{"compound": "MgZr3N4", "space_group": "I4/mmm", "method": "r²SCAN", "elastic constant (C11) [GPa]": 507, "elastic constant (C12) [GPa]": 120, "elastic constant (C13) [GPa]": 110, "elastic constant (C33) [GPa]": 471, "elastic constant (C44) [GPa]": 160, "elastic constant (C66) [GPa]": 168}
{"compound": "C5H6O3", "space_group": "P2_1/c, No. 14", "method": "r2SCAN+rVV10 shifted to the HSE06 gap", "refractive index at long wavelengths": 1.60, "electronic permittivity": 2.55, "refractive index at 589 nm": 1.61, "birefringence at long wavelengths": 0.132, "birefringence at 589 nm": 0.139, "Abbe number": 56}
{"compound": "Ba2Pd4Bi3As", "space_group": "P-4m2", "method": "r2SCAN+rVV10", "density [g/cm³]": 9.37}
{"compound": "K2TlTiCl6", "space_group": "P-1, No. 2", "method": "HSE", "computed band gap [eV]": 2.69}
{"compound": "CuPO3", "space_group": "R-3, No. 148", "method": "r²SCAN", "electron effective mass [electron masses]": 0.97}
{"compound": "La2Cu2Ge3", "space_group": "Cmcm, No. 63", "method": "r²SCAN", "states at the Fermi level [per eV per atom]": 0.20}
{"compound": "Sc5Rh6Au", "space_group": "Immm, No. 71", "method": "r²SCAN", "permittivity at 633 nm (ε1)": -2.3, "permittivity at 633 nm (ε2)": 14}
{"compound": "C2H6NO4RbS2", "space_group": "P2_1/c, No. 14", "method": "r2SCAN+rVV10", "electron effective mass [electron masses]": 0.61}
{"compound": "Cu2PO4", "space_group": "P-1, No. 2", "method": "r²SCAN", "elastic constant (C24) [GPa]": -5.7, "elastic constant (C25) [GPa]": 6.9, "elastic constant (C26) [GPa]": -9.4, "elastic constant (C34) [GPa]": -3.8, "elastic constant (C35) [GPa]": 14.0, "elastic constant (C36) [GPa]": -8.5}
{"compound": "CdInO(AsO4)", "space_group": "C2/c, No. 15", "method": "r2SCAN shifted to the HSE06 gap", "refractive index at 589 nm (at 12° from a)": 1.86, "refractive index at 589 nm (at 12° from c)": 1.90, "refractive index at 589 nm (along b)": 1.94}
{"compound": "rhombohedral cerium oxyfluoride", "method": "r2SCAN+U", "nearest neighbours (Ce–O) [Å]": 2.39, "nearest neighbours (Ce–F) [Å]": 2.56}
{"compound": "TiCu2Au3", "space_group": "P4/mmm, No. 123", "method": "r²SCAN", "unscreened plasma energy of free electrons [eV]": 5.98, "least unscreened plasma energy over polarisations [eV]": 5.24, "plasmonic quality −ε1/ε2 at 633 nm": 0.48, "sunlight absorbed by an opaque piece [%]": 32, "daylight through a 10 nm film [%]": 28, "width of hyperbolic range [eV]": 0.00}
{"compound": "La2Zn", "space_group": "I4/mmm", "method": "r²SCAN", "nearest neighbours (La–Zn) [Å]": 3.23}
{"compound": "ZnVO3", "space_group": "Cmcm", "method": "r2SCAN+U shifted to the HSE06 gap", "onset of direct absorption at 1 per μm [eV]": 4.14, "computed onset above band gap [eV]": 0.25, "onset of direct absorption at 10 per μm [eV]": 4.30, "direct absorption at 589 nm [per μm]": 0.00, "efficiency of an ideal solar cell 0.5 μm thick by direct absorption [%]": 0.0}
{"compound": "MgZn5Ga8", "space_group": "I-4", "method": "r²SCAN", "volume [Å³ per atom]": 17.5}
{"compound": "MgMnSnS4", "space_group": "Imma, No. 74", "method": "r²SCAN", "mean Bader basin volume (Mg) [Å³]": 6.6, "mean Bader basin volume (Mn) [Å³]": 11.4, "mean Bader basin volume (Sn) [Å³]": 14.7, "mean Bader basin volume (S) [Å³]": 29.5}
{"compound": "K3Ce2NpN6", "space_group": "C2/m, No. 12", "method": "r²SCAN", "computed least direct gap [eV]": 1.01, "computed band gap with spin-orbit coupling [eV]": 0.83}
{"compound": "NiPd2S2", "space_group": "Ibam, No. 72", "method": "r²SCAN", "formation energy [eV per atom]": -0.29}
{"compound": "SrPb2Br6", "space_group": "R-3m", "method": "r2SCAN+rVV10", "mean Bader basin volume (Sr) [Å³]": 19.3, "mean Bader basin volume (Pb) [Å³]": 25.8, "mean Bader basin volume (Br) [Å³]": 40.8}
{"compound": "Ta2VRh", "space_group": "P4/mmm, No. 123", "method": "r²SCAN", "interband ε2 (0.5 eV)": 65, "interband ε2 (0.75 eV)": 62, "interband ε2 (1 eV)": 54, "interband ε2 (1.25 eV)": 45, "interband ε2 (1.5 eV)": 33, "interband ε2 (2 eV)": 29}
{"compound": "dicalcium silicide (Ca2Si)", "space_group": "P6_3/mmc, No. 194", "method": "r²SCAN", "interband onset [eV]": 0.51, "sunlight absorbed by an opaque piece [%]": 55, "daylight through a 10 nm film [%]": 19, "width of hyperbolic range [eV]": 0.00, "mean interband ε2 from 800 to 2500 nm": 4.2}
{"compound": "Ti2CP", "space_group": "P6_3/mmc, No. 194", "method": "r²SCAN", "mean Bader charge (Ti) [e]": 1.65, "mean Bader charge (C) [e]": -1.95, "mean Bader charge (P) [e]": -1.34}
{"compound": "NbRuTe", "space_group": "R-3m, No. 166", "method": "r2SCAN+rVV10", "permittivity at 633 nm (ε1)": 18, "permittivity at 633 nm (ε2)": 13}
{"compound": "Zn3OF4", "space_group": "Cc", "method": "r²SCAN", "field gradient Vzz (O) [×10²¹ V/m²]": -8.38, "field gradient's asymmetry (O)": 0.19, "quadrupole coupling size (O) [MHz]": 5.19, "highest NQR line (O) [MHz]": 1.55}